DFT results

* VHfSi (space group P4/nmm, no. 129), germanium-for-silicon substitution, 1 out of 8: DFT (PBEsol) electronic DOS in a window of about ±0.4 eV centered on the Fermi energy 0.478 states/eV per atom
* Al2VTi3C2 (space group P3m1, no. 156), tantalum-for-titanium substitution (site 3 of 3), 1 out of 12: DFT (r2SCAN) electronic DOS in a window of about ±0.4 eV centered on the Fermi energy 0.417 states/eV per atom
* NbTiSi4 (space group Amm2, no. 38), neutral vacant niobium site, periodic cell with 30 atoms: DFT (PBE) electronic DOS in a window of about ±0.4 eV centered on the Fermi energy 0.318 states/eV per atom
* HfZrN2 (space group P4/mmm, no. 123), neutral antisite hafnium on the zirconium sublattice, periodic cell with 32 atoms: DFT (r2SCAN) electronic DOS in a window of about ±0.4 eV centered on the Fermi energy 0.290 states/eV per atom
* NbTiSr2O6 (space group Fm-3m, no. 225): DFT (r2SCAN) electronic DOS in a window of about ±0.4 eV centered on the Fermi energy 0.215 states/eV per atom
* famatinite Cu3SbS4: DFT (r2SCAN) electronic DOS in a window of about ±0.4 eV centered on the Fermi energy 0.272 states/eV per atom
* AlCuCo (space group F-43m, no. 216): SCAN electronic DOS in a window of about ±0.4 eV centered on the Fermi energy 0.910 states/eV per atom, degree of spin polarisation around E_F -55.88 %, largest atomic spin magnetic moment 1.622 μB
* ZrHf2Se3Te3, arsenic-for-tellurium substitution (site 1 of 3) in a sheet, with 16.7% arsenic: DFT (PBEsol) electronic DOS in a window of about ±0.4 eV centered on the Fermi energy 0.212 states/eV per atom
* Ru3YB2 (space group P6/mmm, no. 191), phosphorus-for-boron substitution, with 25% phosphorus: DFT (PBEsol) electronic DOS in a window of about ±0.4 eV centered on the Fermi energy 0.543 states/eV per atom
* Sn3Si5 (space group R3m, no. 160), antimony-for-silicon substitution (site 4 of 5), doped at 1 in 20, biaxially strained by +1.6% in the (0001) plane: DFT (PBEsol) electronic DOS in a window of about ±0.4 eV centered on the Fermi energy 0.105 states/eV per atom
* AlAuO2 (space group R-3m, no. 166): RPBE (remark: doubtful: the average over energy may be far from the value at the Fermi level itself, and can even change the other way) electronic DOS in a window of about ±0.4 eV centered on the Fermi energy 0.010 states/eV per atom
* NbTaTe4Se4 (space group P2, no. 3): DFT (PBEsol) electronic DOS in a window of about ±0.4 eV centered on the Fermi energy 0.313 states/eV per atom, E_mix (ref. TaNbTe8 and TaNbSe8, both P422) -3.570 meV/atom
* TaTiSiGe (space group Pmm2, no. 25), aluminum-for-germanium substitution, with 25% aluminum: PBEsol+SOC electronic DOS in a window of about ±0.4 eV centered on the Fermi energy 0.525 states/eV per atom
* BaHgPb (space group C2/m), Sr substituting for Ba, 25% Sr: DFT (PBEsol) electronic DOS in a window of about ±0.4 eV centered on the Fermi energy 0.358 states/eV per atom
* NbTa3C3Si (space group Immm, no. 71), neutral vacant tantalum site (next to 5 C and 1 Si), periodic cell with 32 atoms: DFT (r2SCAN) electronic DOS in a window of about ±0.4 eV centered on the Fermi energy 0.352 states/eV per atom
* Ge2SiC (space group P3m1), neutral C vacancy, 36-atom cell: SCAN electronic DOS in a window of about ±0.4 eV centered on the Fermi energy 0.146 states/eV per atom
* Zr2HfN3 (space group P-3m1, no. 164), neutral antisite zirconium on the hafnium sublattice, periodic cell with 24 atoms: DFT (PBEsol) electronic DOS in a window of about ±0.4 eV centered on the Fermi energy 0.303 states/eV per atom
* RuNiCoSi6 (space group Imm2, no. 44): PW91 electronic DOS in a window of about ±0.4 eV centered on the Fermi energy 0.356 states/eV per atom
* HfSSe (space group P-6m2, no. 187): PBE+D3(BJ) electronic DOS in a window of about ±0.4 eV centered on the Fermi energy 0.226 states/eV per atom
* VMoS4 (space group Pmma, no. 51): PBE+D3(BJ) (remark: doubtful) electronic DOS in a window of about ±0.4 eV centered on the Fermi energy 0.465 states/eV per atom
* CuAgAs2S2 (space group Pmn21, no. 31): DFT (PBE) electronic DOS in a window of about ±0.4 eV centered on the Fermi energy 0.095 states/eV per atom
* CuC2N2S2 (space group P-1, no. 2), neutral vacant copper site, periodic cell with 28 atoms: r2SCAN+D3(BJ) electronic DOS in a window of about ±0.4 eV centered on the Fermi energy 0.298 states/eV per atom
* TaAgS3 (space group Cmcm, no. 63): optB88-vdW electronic DOS in a window of about ±0.4 eV centered on the Fermi energy 0.057 states/eV per atom
* W2NbTaO8 (space group Cmm2, no. 35): DFT (r2SCAN) electronic DOS in a window of about ±0.4 eV centered on the Fermi energy 0.344 states/eV per atom
* TiNbCo4 (space group F-43m), neutral Ti vacancy, 24-atom cell: DFT (PBEsol) electronic DOS in a window of about ±0.4 eV centered on the Fermi energy 1.419 states/eV per atom
* ThCr2Si2-type Pd2LaAs2, cadmium-for-palladium substitution, 1 out of 10: DFT (PBEsol) electronic DOS in a window of about ±0.4 eV centered on the Fermi energy 0.392 states/eV per atom
* Ni3Co2Si10 (space group C2/m, no. 12): DFT-LDA electronic DOS in a window of about ±0.4 eV centered on the Fermi energy 0.215 states/eV per atom
* Hf4CN3 (space group Cmmm, no. 65), neutral vacant hafnium site (next to 1 C and 5 N), periodic cell with 32 atoms: DFT-LDA electronic DOS in a window of about ±0.4 eV centered on the Fermi energy 0.214 states/eV per atom
* Re2MoO9 (space group Cmmm), Br substituting for O (site 3 of 4), 1 in 18: DFT (PBE) electronic DOS in a window of about ±0.4 eV centered on the Fermi energy 0.382 states/eV per atom
* WTaTiN3 (space group P3m1, no. 156): DFT (PBEsol) electronic DOS in a window of about ±0.4 eV centered on the Fermi energy 0.278 states/eV per atom
* L12 NbRu3 (space group Pm-3m): DFT (PBE) electronic DOS in a window of about ±0.4 eV centered on the Fermi energy 1.114 states/eV per atom
* TiSnS3Te (space group P3m1), neutral Te interstitial, 24-atom cell: rSCAN electronic DOS in a window of about ±0.4 eV centered on the Fermi energy 0.331 states/eV per atom